Simulation summary

1. AlLuH6 (#225): DFT (PBEsol) (remark: doubtful) hole mass (harmonic mean over directions) 0.627 m_e
2. Fe8Ga (I4/mmm), neutral Fe vacancy (8-fold site), 27-atom cell: HSE06 hybrid DFT density of states within about 0.4 eV of the Fermi level 0.364 states/eV per atom, spin polarisation near the Fermi level -39.55 %, net spin moment of the cell 65.51 μB, largest spin moment on one atom 3.151 μB
3. Ti2Ni2Sn (P42/mnm), (100) surface, 10.1 Å film: HISS (remark: doubtful: it includes the strain energy of another functional's geometry) surface energy 2.17 J/m²
4. Co3NiSi2 (Pmn21), neutral Si vacancy (next to 8 Co and 2 Ni), 24-atom cell, from the pure elements: SOGGA (remark: doubtful: it includes the strain energy of another functional's geometry) formation energy 4.12 eV